Simulation summary

According to optB88-vdW, LuAlCl₆ (C2, no. 5) has a calculated Eg of 4.53 eV.
At the r2SCAN+SOC level, Al₅P₃Sb₂ (R3m, no. 160) (lattice fixed to that of Ga₅P₃Sb₂) shows a calculated Eg of 0.23 eV.
According to AM05, MgAgCu (P4/nmm) has a calculated Eg of 0.00 eV.
At the PBEsol level, Pd₂Tl₃ (P-3m1, no. 164) shows a calculated Eg of 0.00 eV.
According to mTASK, CuAu-ordered GaAlAs2 (P-4m2) has a calculated Eg of 2.09 eV.
At the r2SCANh level, NaCuC₂ (P4/mmm, no. 123) ((110) biaxial strain, ε∥ = +2%, ε⊥ = 0) shows a calculated Eg of 1.87 eV.
Experiment gives Mg2Si (Fm-3m) a band gap of 0.77 eV (antifluorite, 0 K). According to HSE06, Mg2Si (Fm-3m) has a calculated Eg of 0.56 eV.
According to mTASK, HfSSe (P3m1) (-0.8% biaxial strain in the (0001) plane) has a calculated Eg of 1.11 eV.
According to HSE06, Rb6Au4BrCl (I4/mmm) has a calculated Eg of 1.24 eV.
According to DD-RSH-CAM+SOC, Ba₃P₂O₂Se₆ (P-3m1, no. 164) (-0.75% equibiaxial strain in (0001)) has a calculated Eg of 2.55 eV.
According to HISS, PtPdSe₄ (C2/m, no. 12) (+1.5% equibiaxial strain in (100)) has a calculated Eg of 0.00 eV.
According to ωB97X, SrCaF4 (Cmmm) has a calculated Eg of 13.30 eV.